compound; symmetry; method; volume [Å³ per atom]
RuRhPt2; I-4m2, tetragonal; r2SCAN meta-GGA; 14.4